DFT results

| formula | symmetry | system | functional | remark | result |
|---|---|---|---|---|---|
| ZrPt2S3Se3 | P3m1 | Te substituting for Se (site 2 of 3), 1 in 12 | BEEF-vdW | doubtful: it relaxed to a cell whose proportions differ from the given one's by over 8% | substitution energy 0.2 eV |
| tetragonal RuPtNi$_2$Al$_4$ | P4/mmm | Au dopant on a Ni site (site 1 of 2), 1/8 substitution | DFT (r2SCAN) | - | lattice constant a 4.181 Å; lattice constant c 5.940 Å; mean distance from the doped site to its 8 nearest neighbours 2.602 Å; change in volume per atom 2.178 % |
| monoclinic Li$_5$C$_9$PO$_{10}$ | Cm | middle one of the dopant pairs | DFT (PBEsol) | - | interaction energy of the pair (negative for attraction) -1.442 eV |
| tetragonal perovskite SrRuO$_3$ | I4/mcm | Cr dopant on a Ru site, 1/8 substitution | DFT (r2SCAN) | doubtful | density of states within about 0.4 eV of the Fermi level 0.261 states/eV per atom; net spin moment of the cell 17.98 μB; largest spin moment on one atom 2.482 μB |
| tetragonal Ca$_3$YPt$_4$ | I4/mmm | neutral Pt monovacancy, supercell size: 32 atoms | hybrid DFT (HSE06) | doubtful | density of states within about 0.4 eV of the Fermi level 0.290 states/eV per atom |
| Sr2PdCu3Sn4 | P-4m2 | - | BLYP | - | density of states within about 0.4 eV of the Fermi level 0.441 states/eV per atom |
| Ni3Sn | P63/mmc | Co substituting for Sn, 1 in 6 | r2SCAN+rVV10 | - | substitution energy 1.4 eV |
| 6R-TaS2 | R3m | I substituting for S (site 4 of 4), 1 in 16 | rVV10 | - | substitution energy 1.1 eV |
| hexagonal Mg$_3$Sc$_3$CuGe$_2$ | P$\bar{6}$2m | - | DFT (r2SCAN) | - | energy of formation -0.6 eV per atom |
| BaSrAl2 | Cmcm | (110) surface, 8.8 Å film | MACE-MPA-0 (machine-learned potential) | - | surface energy 0.5 J/m² |
| Sc2Pd2Ga | Immm | neutral Ga interstitial, 30-atom cell | DFT (PBEsol) | - | density of states within about 0.4 eV of the Fermi level 0.660 states/eV per atom |
| Mg3Zr4 | I4/mmm | (001) surface, 16.9 Å film | hybrid DFT (HSE06) | - | density of states within about 0.2 eV of the Fermi level 0.907 states/eV per atom |
| cubic MnRuNiAl(110) surface | F$\bar{4}$3m | 8.2 Å thin film | SOGGA | - | net moment 0.9 μB per atom |
| tetragonal Ag$_2$ZnSiTe$_4$ | I$\bar{4}$ | Bi dopant on a Si site, 1/5 substitution | DFT (PBEsol) | doubtful | net spin moment of the cell 0.320 μB; largest spin moment on one atom 0.026 μB |
| tetragonal Fe$_{13}$Co$_2$Ir | P4/mmm | - | DFT (PBEsol) | - | energy of formation 0.0 eV per atom |
| hexagonal Mg$_2$Al$_3$B$_{10}$ | P6/mmm | - | HISS | - | bulk modulus 191 GPa |